* As2CsPdTl (#63): r2SCAN+rVV10 formation energy -0.41 eV per atom
* AgHg2ITe2 (#44): HSE06+D3 formation energy -0.17 eV per atom
* CdP4Sr4Zn (#25): r2SCAN formation energy -1.07 eV per atom
* BeNaP (#194): HSE06 formation energy -0.54 eV per atom
* Sr2MgZn3 (P-6m2): r2SCAN formation energy -0.16 eV per atom
* NaAgSe (Pnma): r2SCAN formation energy -0.75 eV per atom
* AlS (R3m): r2SCAN+rVV10 formation energy -1.01 eV per atom
* Au3Cs (#166): PBEsol formation energy -0.19 eV per atom
* CNTi2 (#123): r2SCAN formation energy -1.48 eV per atom
* H2O4Pb3 (#114): r2SCAN+rVV10 formation energy -1.21 eV per atom
* PdPt3S4 (#84): r2SCAN+rVV10 formation energy -0.50 eV per atom
* lithium fluoroborate (#121): r2SCAN formation energy -3.15 eV per atom [expt.: LiBF4 (P3121): formation enthalpy -1838.4 kJ/mol (298 K)]
* F13Hf2Na5 (#12): r2SCAN formation energy -3.61 eV per atom
* ordered In0.5Ga0.5S (#31): r2SCAN+rVV10 formation energy -0.69 eV per atom
* RaCu6Sn2 (P4/mmm): r2SCAN formation energy -0.06 eV per atom
* ordered Ba0.5Sr0.5O (#59): HSE06 formation energy -2.64 eV per atom